{"formula": "Ag3Ti4", "sg": "I4/mmm", "case": "(110) surface plane, 8.1 Å film", "xc": "EAM (force field)", "surface energy [J/m2]": 1.22}